DFT results

| formula | case | theory | remark | formation energy at charge +1 [eV] |
|---|---|---|---|---|
| substitutional F on the O site in amorphous In-Ga-O (In:Ga = 1:5) | at an O site originally bonded to Ga at 1.85 Å, Ga at 1.85 Å, Ga at 1.89 Å, Fermi level at the conduction band minimum, against ½F2 and ½O2 | HSE06 (relaxed in HSE06) | a learned potential made the glass; not checked against measurements; one site in one model; includes a lasting rearrangement of the glass | 0.10 |